DFT results

| Compound | Symmetry | System | Theory | Result |
|---|---|---|---|---|
| YV6Sn6 | P6/mmm | (0001) surface, ending in half a plane of Sn over Sn | DFT-r2SCAN | work function 4.97 eV |
| HfTi₂Ni₄Sb₄ (001) surface | I4̄2m | 2 Ni termination above Sb, from the bulk band edges | DFT-HSE06 | electron affinity 3.58 eV |